Computed values

1. Ru at the Σ3 (112)[1-10] symmetric tilt grain boundary in bcc W, substituting on the most open W site, one solute atom per 0.74 nm²: r²SCAN (remark: this method missed its lab check) segregation energy relative to a substitutional site in bulk W (negative = favorable segregation) -0.53 eV